Within AM05, the (110) facet of L10 FePd (7.7 Å thick film) is found to have a work function Φ of 4.34 eV. A neutral Se-on-W antisite (site 3 of 4) in W4S3Se5 [P3m1] (36-atom cell) was studied in PBE+D3(BJ), where its net spin magnetization integrated over the cell equals 0.092 μB and its highest spin moment of any atom equals 0.025 μB. An Ag_Cd center in hexagonal H2CdO2 (biaxially strained by +1% in the ordered crystal's own (0001) plane, 1 out of 6) was studied in SCAN (remark: doubtful: it includes the strain energy of another functional's geometry), where its substitutional energy equals 2.97 eV. The (100) surface of Pt2Si [I4/mmm] (9.9 Å film) was studied in DFT-PBE, where its average nearest-neighbor distance ⟨dNN⟩ equals 2.461 Å, its z_max − z_min of the slab's atomic positions equals 8.032 Å and its separation of the closest pair of atoms equals 2.428 Å. Ge5SiN8 [F-43m] was studied in DFT-PBEsol, where its formation energy equals -0.25 eV atom⁻¹. Within BLYP+D3(BJ), a S_Br center in CdI2-type MgBr2 [P-3m1] ((0001)-oriented, in-plane biaxial strain of -0.5%, 1 of 18 sites doped) (remark: doubtful: it includes the strain energy of another functional's geometry) is found to have a substitutional energy of 2.40 eV. Within DFT (r2SCAN), In2GaAlO6 [Cm] (remark: doubtful) is found to have a hole conductivity effective mass (directional harmonic mean) of 3.550 m₀. A Co_Pt center in sperrylite (PtAs2) (substituted fraction x = 1/8) was studied in DFT-PBEsol (remark: doubtful), where its substitutional energy equals 0.94 eV.